Computed values

Pd4Co2Si3 (Amm2) by r2SCAN => net spin moment 0.22 Bohr magnetons per atom
VYSi2S2 (P4mm) by PBE => net spin moment 0.05 Bohr magnetons per atom
NiPdCo2 (Pmmm), (110) surface, 8.3 Å film by PBE => net spin moment 1.18 Bohr magnetons per atom
FeSr2O3Cl (P4/nmm), (100) surface, 9.7 Å film by HSEsol (remark: not the ground state) => net spin moment 0.71 Bohr magnetons per atom
Fe4B3 (C2/c) by PBE => net spin moment 0.94 Bohr magnetons per atom
NbTiO4 (I-4m2) by HSEsol => net spin moment 0.12 Bohr magnetons per atom
fcc nickel, (111) surface, 4.1 Å film by PBEsol => net spin moment 0.66 Bohr magnetons per atom
MoFeGa2Ge2 (P-4m2) by r2SCAN => net spin moment 0.46 Bohr magnetons per atom